First-principles data

harmonic transition-state theory on RPBE//rev-vdW-DF2 run on reaction Ir(EtCp)(chd)* → Ir(chd)* + (EtCp)* on Ir(211), chd: 1,3-cyclohexadiene finished: log10 of the forward rate constant in s⁻¹ at 200 °C = 12.2, log10 of the forward rate constant in s⁻¹ at 300 °C = 12.3, log10 of the forward rate constant in s⁻¹ at 400 °C = 12.4, log10 of the reverse reaction rate per site in s⁻¹ at unit coverages and 300 °C = -1.4, log10 of the reactive uptake coefficient per gas-surface collision at T = 300 °C = 0.0
harmonic transition-state theory on RPBE//rev-vdW-DF2 run on CH* + OH* formation from CHOH* on the (10-11) plane of ε-TaN with a terminating N layer finished: log10 of the forward rate constant in s⁻¹ at 200 °C = 13.0, log10 of the forward rate constant in s⁻¹ at 300 °C = 13.1, log10 of the forward rate constant in s⁻¹ at 400 °C = 13.1, log10 of the reverse reaction rate per site in s⁻¹ at unit coverages and 300 °C = -6.7
harmonic transition-state theory on r2SCAN+rVV10//rev-vdW-DF2 run on the reaction cyclo[C(C(CH2)2)CH(O)CHC(CH)CHCH]* → cyclo[C(C(CH2)2)CH(O)CHC(C)CHCH]* + H* on Ru(0001) (remark: the same calculation in rev-vdW-DF2 missed its lab check on barriers) finished: log10 of the forward rate constant in s⁻¹ at 200 °C = 10.6, log10 of the forward rate constant in s⁻¹ at 300 °C = 11.0, log10 of the forward rate constant in s⁻¹ at 400 °C = 11.4, log10 of the reverse reaction rate per site in s⁻¹ at unit coverages and 300 °C = 7.7
harmonic transition-state theory on optB88-vdW//rev-vdW-DF2 run on bond-scission step acac(ad) → CH3C(O)CHC(CH2)O(ad) + H(ad) on the Rh(211) facet, acac: acetylacetonate (remark: the same calculation in rev-vdW-DF2 missed its lab check on barriers) finished: log10 of the forward rate constant in s⁻¹ at 200 °C = 6.4, log10 of the forward rate constant in s⁻¹ at 300 °C = 7.4, log10 of the forward rate constant in s⁻¹ at 400 °C = 8.2, log10 of the reverse reaction rate per site in s⁻¹ at unit coverages and 300 °C = 6.0
harmonic transition-state theory on optB88-vdW//rev-vdW-DF2 run on splitting of chemisorbed CH3CCH into adsorbed CH3CC and a hydrogen adatom on Si-terminated MoSi2(112) with the tetragonal structure (remark: the same calculation in rev-vdW-DF2 missed its lab check on barriers) finished: log10 of the forward rate constant in s⁻¹ at 200 °C = 4.1, log10 of the forward rate constant in s⁻¹ at 300 °C = 5.7, log10 of the forward rate constant in s⁻¹ at 400 °C = 6.9, log10 of the reactive uptake coefficient per gas-surface collision at T = 300 °C = 0.0
harmonic transition-state theory on RPBE//rev-vdW-DF2 run on decomposition of surface-bound SiCl2N(CH3)2 to surface-bound N(CH3)2 and SiCl2 on silicon-terminated Mo3Si(110) finished: log10 of the forward rate constant in s⁻¹ at 200 °C = 7.6, log10 of the forward rate constant in s⁻¹ at 300 °C = 8.6, log10 of the forward rate constant in s⁻¹ at 400 °C = 9.3, log10 of the reverse reaction rate per site in s⁻¹ at unit coverages and 300 °C = 10.3
harmonic transition-state theory on optB88-vdW//rev-vdW-DF2 run on surface reaction AlI(ads) + H(ads) → Al(ads) + HI(ads) on Al/Sc-terminated Al3Sc(111) (remark: the same calculation in rev-vdW-DF2 missed its lab check on barriers; only an estimate, as no saddle converged) finished: log10 of the forward rate constant in s⁻¹ at 200 °C, per site at unit coverages = -10.5, log10 of the forward rate constant in s⁻¹ at 300 °C, per site at unit coverages = -6.4, log10 of the forward rate constant in s⁻¹ at 400 °C, per site at unit coverages = -3.5, log10 of the reverse reaction rate per site in s⁻¹ at unit coverages and 300 °C = 6.8
harmonic transition-state theory on RPBE//rev-vdW-DF2 run on BHBr2* dissociation to BBr2* + H* at the (321) surface of molybdenum finished: log10 of the forward rate constant in s⁻¹ at 200 °C = 8.4, log10 of the forward rate constant in s⁻¹ at 300 °C = 9.2, log10 of the forward rate constant in s⁻¹ at 400 °C = 9.9, log10 of the reverse reaction rate per site in s⁻¹ at unit coverages and 300 °C = 9.4, log10 of the reactive uptake coefficient per gas-surface collision at T = 300 °C = 0.0
harmonic transition-state theory on rev-vdW-DF2 run on AlH3I* dissociation to AlH2I* + H* at the (111) surface of copper (remark: this method missed its lab check on barriers; a bond is so stretched that an adsorbate may be little more than its pieces; the path may not begin at the reactant's pose; the saddle is mainly another motion than the bond's breaking) finished: log10 of the forward rate constant in s⁻¹ at 200 °C = 12.2, log10 of the forward rate constant in s⁻¹ at 300 °C = 12.2, log10 of the forward rate constant in s⁻¹ at 400 °C = 12.3
harmonic transition-state theory on r2SCAN+rVV10//rev-vdW-DF2 run on the reaction dmap* → CH3N(CH2)CH2CH(CH3)O* + H* on Ni(111), dmap: 1-dimethylamino-2-propoxide (remark: the same calculation in rev-vdW-DF2 missed its lab check on barriers) finished: log10 of the forward rate constant in s⁻¹ at 200 °C = 4.9, log10 of the forward rate constant in s⁻¹ at 300 °C = 6.3, log10 of the forward rate constant in s⁻¹ at 400 °C = 7.3, log10 of the reverse reaction rate per site in s⁻¹ at unit coverages and 300 °C = 6.2
harmonic transition-state theory on optB88-vdW//rev-vdW-DF2 run on reaction Mo(N(CH3)2)2(NH)* → Mo(N(CH3)2)2N* + H* on Mo/N-terminated β-Mo2N(001) (remark: the same calculation in rev-vdW-DF2 missed its lab check on barriers) finished: log10 of the forward rate constant in s⁻¹ at 200 °C = 7.6, log10 of the forward rate constant in s⁻¹ at 300 °C = 8.6, log10 of the forward rate constant in s⁻¹ at 400 °C = 9.4, log10 of the reverse reaction rate per site in s⁻¹ at unit coverages and 300 °C = 3.1
harmonic transition-state theory on RPBE//rev-vdW-DF2 run on elementary step CH* -> C* + H* on the W(110) surface finished: log10 of the forward rate constant in s⁻¹ at 200 °C = 0.2, log10 of the forward rate constant in s⁻¹ at 300 °C = 2.5, log10 of the forward rate constant in s⁻¹ at 400 °C = 4.1, log10 of the reverse reaction rate per site in s⁻¹ at unit coverages and 300 °C = 4.3
harmonic transition-state theory on RPBE//rev-vdW-DF2 run on P2* → 2 P* on the Al-terminated (110) surface of Al3Ti finished: log10 of the forward rate constant in s⁻¹ at 200 °C = 7.9, log10 of the forward rate constant in s⁻¹ at 300 °C = 8.8, log10 of the forward rate constant in s⁻¹ at 400 °C = 9.4, log10 of the reverse reaction rate per site in s⁻¹ at unit coverages and 300 °C = 10.7
harmonic transition-state theory on r2SCAN+rVV10//rev-vdW-DF2 run on reaction Cu(hfac)2* → Cu(hfac)* + hfac* on Al-terminated θ-CuAl2(001) precovered with 3.8 CH3 per nm², 1.83 nm² cell, hfac: hexafluoroacetylacetonate (remark: the same calculation in rev-vdW-DF2 missed its lab check on clean surfaces' barriers; the surface itself rearranges; it may split as it lands; the saddle has no imaginary mode on a rigid slab; the search may have missed a lower arrangement of the layer; may be too fast, as any rise to the separated fragments isn't counted) finished: log10 of the forward rate constant in s⁻¹ at 200 °C = 10.4, log10 of the forward rate constant in s⁻¹ at 300 °C = 10.8, log10 of the forward rate constant in s⁻¹ at 400 °C = 11.0
harmonic transition-state theory on rev-vdW-DF2 run on splitting of chemisorbed CH3CH2CH2 into adsorbed CH3CHCH2 and a hydrogen adatom on Si-terminated WSi2(112) with the tetragonal structure (remark: this method missed its lab check on barriers; the barrier may be too low, as DFT didn't follow the whole path) finished: log10 of the forward rate constant in s⁻¹ at 200 °C = -3.6, log10 of the forward rate constant in s⁻¹ at 300 °C = -0.6, log10 of the forward rate constant in s⁻¹ at 400 °C = 1.5, log10 of the reverse reaction rate per site in s⁻¹ at unit coverages and 300 °C = 1.0
harmonic transition-state theory on rev-vdW-DF2 run on reaction Co(iPr-amd)* → Co(CH3CH(CH3)NC(CH2)NCH(CH3)CH3)* + H* on Si-terminated CoSi2(111), iPr-amd: N,N'-diisopropylacetamidinate (remark: this method missed its lab check on barriers) finished: log10 of the forward rate constant in s⁻¹ at 200 °C = -2.2, log10 of the forward rate constant in s⁻¹ at 300 °C = 0.4, log10 of the forward rate constant in s⁻¹ at 400 °C = 2.3, log10 of the reverse reaction rate per site in s⁻¹ at unit coverages and 300 °C = 5.7
harmonic transition-state theory on r2SCAN+rVV10//rev-vdW-DF2 run on CH2CO* dissociation to CH2C* + O* at the (0001) surface of cobalt (remark: the same calculation in rev-vdW-DF2 missed its lab check on barriers) finished: log10 of the forward rate constant in s⁻¹ at 200 °C = 5.1, log10 of the forward rate constant in s⁻¹ at 300 °C = 6.5, log10 of the forward rate constant in s⁻¹ at 400 °C = 7.5, log10 of the reverse reaction rate per site in s⁻¹ at unit coverages and 300 °C = 1.1, log10 of the reactive uptake coefficient per gas-surface collision at T = 300 °C = 0.0
harmonic transition-state theory on optB88-vdW//rev-vdW-DF2 run on dissociation step CH2C(ad) → CH2(ad) + C(ad) on C49-TiSi2(021) with silicon termination (unit cell with a < c < b) (remark: the same calculation in rev-vdW-DF2 missed its lab check on barriers) finished: log10 of the forward rate constant in s⁻¹ at 200 °C = 2.8, log10 of the forward rate constant in s⁻¹ at 300 °C = 4.5, log10 of the forward rate constant in s⁻¹ at 400 °C = 5.8, log10 of the reverse reaction rate per site in s⁻¹ at unit coverages and 300 °C = 0.6
harmonic transition-state theory on r2SCAN+rVV10//rev-vdW-DF2 run on the reaction cyclo[CH(SiI3)CHCHCHCH]* → cyclo[CH(SiI2)CHCHCHCH]* + I* on Si-terminated MnP-type RhSi(011) (axes b < a < c) (remark: the same calculation in rev-vdW-DF2 missed its lab check on barriers; the barrier may be too low, as DFT didn't follow the whole path) finished: log10 of the forward rate constant in s⁻¹ at 200 °C = 4.1, log10 of the forward rate constant in s⁻¹ at 300 °C = 5.6, log10 of the forward rate constant in s⁻¹ at 400 °C = 6.7, log10 of the reverse reaction rate per site in s⁻¹ at unit coverages and 300 °C = -14.0, log10 of the reactive uptake coefficient per gas-surface collision at T = 300 °C = 0.0
harmonic transition-state theory on r2SCAN+rVV10//rev-vdW-DF2 run on loss of bromine from Al(CH3CH(CH2)CH3)2Br* to form Al(CH3CH(CH2)CH3)2* and Br* on aluminum-terminated Al3Ta(110) (remark: the same calculation in rev-vdW-DF2 missed its lab check on barriers) finished: log10 of the forward rate constant in s⁻¹ at 200 °C = 9.6, log10 of the forward rate constant in s⁻¹ at 300 °C = 10.1, log10 of the forward rate constant in s⁻¹ at 400 °C = 10.6, log10 of the reverse reaction rate per site in s⁻¹ at unit coverages and 300 °C = 11.8, log10 of the reactive uptake coefficient per gas-surface collision at T = 300 °C = 0.0
harmonic transition-state theory on rev-vdW-DF2 run on decomposition of surface-bound RuH2(PF3)4 to surface-bound RuH2(PF3)3 and PF3 on aluminum-terminated RuAl(100) (remark: this method missed its lab check on barriers; only an estimate, as no saddle converged) finished: log10 of the forward rate constant in s⁻¹ at 200 °C = 13.0, log10 of the forward rate constant in s⁻¹ at 300 °C = 13.1, log10 of the forward rate constant in s⁻¹ at 400 °C = 13.1, log10 of the reactive uptake coefficient per gas-surface collision at T = 300 °C = -0.1
harmonic transition-state theory on r2SCAN+rVV10//rev-vdW-DF2 run on dissociation of adsorbed SiHN(CH3)2 to adsorbed N(CH3)2 and SiH on Si-terminated HfSi(210) (lattice constants b < c < a) (remark: the same calculation in rev-vdW-DF2 missed its lab check on barriers) finished: log10 of the forward rate constant in s⁻¹ at 200 °C = 1.6, log10 of the forward rate constant in s⁻¹ at 300 °C = 3.7, log10 of the forward rate constant in s⁻¹ at 400 °C = 5.1, log10 of the reverse reaction rate per site in s⁻¹ at unit coverages and 300 °C = 8.9
harmonic transition-state theory on r2SCAN+rVV10//rev-vdW-DF2 run on surface step [Al(C2H5)(acac)]_ads → [Al(C2H5)]_ads + [acac]_ads on the Al/Rh-terminated (110) facet of RhAl, acac: acetylacetonate (remark: the same calculation in rev-vdW-DF2 missed its lab check on barriers; the surface itself rearranges; DFT didn't follow the whole path) finished: log10 of the forward rate constant in s⁻¹ at 200 °C = -1.6, log10 of the forward rate constant in s⁻¹ at 300 °C = 1.0, log10 of the forward rate constant in s⁻¹ at 400 °C = 2.9, log10 of the reverse reaction rate per site in s⁻¹ at unit coverages and 300 °C = 7.9